Crystal	Symmetry	Functional	Density of states within about 0.2 eV of the Fermi level [states/eV per atom]
cubic Cr₃Ge	#221	LDA	1.447